[r2SCAN0] CsRbInBiI6 [R3] (remark: doubtful): excess enthalpy over a mechanical mixture of R3 Cs2InBiI6 and R3 Rb2InBiI6 = 2.456 meV atom⁻¹